{"formula": "vasilite (Pd16S7)", "xc": "r2SCAN", "shear modulus [GPa]": 35, "Young's modulus [GPa]": 97}
{"formula": "orthorhombic ZrTi4N6", "sg": "Cmcm, no. 63", "xc": "r2SCAN", "shear modulus [GPa]": 168, "Young's modulus [GPa]": 416}
{"formula": "tetragonal BiCuOTe (bismuth copper oxytelluride)", "sg": "P4/nmm, no. 129", "xc": "r2SCAN+rVV10", "shear modulus [GPa]": 27, "Young's modulus [GPa]": 73}
{"formula": "monoclinic ordered CuGa0.5Al0.5SeS", "sg": "C2, no. 5", "xc": "r2SCAN+rVV10", "shear modulus [GPa]": 35, "Young's modulus [GPa]": 91}
{"formula": "tetragonal YFeSi", "sg": "P4/nmm, no. 129", "xc": "r2SCAN+rVV10", "shear modulus [GPa]": 60, "Young's modulus [GPa]": 148}
{"formula": "orthorhombic Y3Pt2Ga9", "sg": "Immm, no. 71", "xc": "r2SCAN", "shear modulus [GPa]": 60, "Young's modulus [GPa]": 150}
{"formula": "tetragonal La4Zn2O", "sg": "I4/mmm, no. 139", "xc": "r2SCAN+rVV10", "shear modulus [GPa]": 23, "Young's modulus [GPa]": 61}
{"formula": "monoclinic BaLaBi2S6", "sg": "P21/c, no. 14", "xc": "r2SCAN+rVV10", "shear modulus [GPa]": 28, "Young's modulus [GPa]": 72}